Calculated properties

[DFT-PBEsol] clean (2 × 1) Si(001) surface, band of the Ge-H stretch of GeH bonded to three Si (one mode per cell) at the reacting site after the step AsH3(g) → AsH2* + H* (at the two atoms of one dimer (bare Si and bare Ge)), cell covering 2.4 square nanometres (remark: not checked against measurements; the product may have lower forms): IR intensity per cell from the dynamic dipole normal to the surface = 11 km/mol
[rev-vdW-DF2//r2SCAN+rVV10] W (110), bare, tetrakis(dimethylamido)hafnium adsorbed on a full inhibitor layer of 3-hexyne (bound by hexyne → C6H9* + ½ H2; 3.4 per nm²), cell footprint 1.48 nm² (remark: not checked against measurements): ΔE_ads for the molecularly adsorbed state (negative = stable) = -0.62 eV
[DFT-HSE06] 4H-SiC, F in an interstitial position (Fᵢ), global-minimum configuration found for each charge state (remark: not checked against measurements): shift of the defect formation energy on -1.5% hydrostatic volume change, q = -1, Fermi level pinned at the valence band maximum = 195 meV, shift of the defect formation energy on +1.5% hydrostatic volume change, q = -1, Fermi level pinned at the valence band maximum = -189 meV, ΔE_form (-2% biaxial strain, (001) plane, q = -1, E_F at VBM) = 378 meV, ΔE_form (+2% biaxial strain, (001) plane, q = -1, E_F at VBM) = -539 meV, change in defect formation energy at -1% strain under uniaxial stress along [100] for charge state -1, most favorable orientation, Fermi level at the VBM = 21 meV, change in defect formation energy at +1% strain under uniaxial stress along [100] for charge state -1, most favorable orientation, Fermi level at the VBM = -125 meV
[a collision-limit estimate on ωB97M-V//PBE0-D3(BJ) with Lindemann falloff] gas-phase reaction SiH3Br → SiH3 + Br (remark: not checked against measurements): log10 of an upper bound on the rate constant in s⁻¹ at 300 °C, in 100 Pa of N₂ = -20.6
[r2SCAN-D4//ωB97X-D3(BJ)] gas-phase dissociative electron attachment e⁻ + TiMeF → TiF⁻ + CH3 (remark: not checked against measurements): thermodynamic energy threshold E_thr at 0 K = 1.88 eV
[LDA on r2SCAN geometries] magnesium oxide MgO (space group Fm3̄m), γ-line for a rigid shift of 1/2[110] on the (001) plane, cut between adjacent atomic planes with a spacing of 2.10 Å (remark: not checked against measurements): unstable SFE with out-of-plane relaxation only = 2112 mJ/m²
[dielectric-dependent range-separated hybrid r2SCAN] one Pd adatom on unsupported pentagonal single-layer PdSe₂: preferred charge state when the Fermi level lies at the middle of the band gap = 0.00 e, stable charge state, max. = 1 e, lowest thermodynamically stable charge state = -1 e
[ωB97M-V//ωB97X-D3(BJ)] gas-phase dissociation Cu(acac)(NCMe)⁺ → Cu(NCMe) + acac⁺ (rearranged), NCMe: acetonitrile, acac: acetylacetonato (remark: not checked against measurements; the double hybrid and the other functionals disagree): dissociation energy (T = 0 K) = 5.91 eV
[r2SCAN+rVV10] p(2×1)-O/Mo(110) (0.5 ML, threefold hollow), surface Mo atom (bonded to O and 10 Mo, and to N of the adsorbate; 0.9 Å below the adsorbate-free surface's top heavy atom; one of 2 alike) beside reacted ZrCp(NMe2)3 (split into C9H17N2Zr (on Mo and O) and C2H6N (on Mo)), coverage = 0.89/nm2 (remark: other products may be lower): interatomic distance between bonded Mo and O atoms = 2.15 Å, shortest Mo–Mo bond length = 2.58 Å, longest Mo–Mo bond = 3.34 Å, d(Mo–N_ads) = 2.45 Å
[transition-state theory on r2SCAN+rVV10 (no better than guessing on published processes)] TiN(100) (bare) vs. a-Si₃N₄ (NH₂: 4.3 nm⁻², NH: 4.3 nm⁻²), initial uptake of bis(ethylcyclopentadienyl)ruthenium after the inhibitor bis(dimethylamino)dimethylsilane (100 Pa; a full layer wherever it stays), under 10 Pa of precursor (remark: this method missed its lab check on sticking probabilities; first steps on ideal surfaces, not a film's selectivity; one patch of a glass that a learned potential made; the limits are for a further step that takes 1 s or no time; the slab has a lower form; this approach missed its lab check on selectivity; uptake on Si3N4 is rough; uptake on TiN(100) is rough): lower limit of log10(uptake rate on TiN(100) / uptake rate on Si₃N₄) at 350 °C = 11.4, upper limit of lg(R_TiN(100)/R_Si₃N₄) at T = 350 °C = 15.0
[rev-vdW-DF2] amorphous SiO₂ with a surface OH density of 4.1 nm⁻², band of the rock of CH3 bonded to Si (the highest in wavenumber of 3 such; 3 modes per cell) at the reacting site after the step O-H* + SiMe3Cl → O-SiMe3* + HCl, cell covering 1.5 square nanometres (remark: not checked against measurements; one small patch, and a learned potential made the glass; the product may have lower forms): IR intensity per cell from the dynamic dipole normal to the surface = 51 km/mol
[transition-state theory on CCSD(T)//PBE0-D3(BJ)] gas-phase reaction Ge2H6 + HF → GeH2(GeH3)F + H2 (remark: not checked against measurements; the barrier from the reactants' complex may be much higher): log10(k_obs/s⁻¹) under pseudo-first-order conditions, 100 Pa co-reactant, 200 °C = -15.0, log10(k_obs/s⁻¹) under pseudo-first-order conditions, 100 Pa co-reactant, 300 °C = -11.7, log10(k_obs/s⁻¹) under pseudo-first-order conditions, 100 Pa co-reactant, 400 °C = -9.3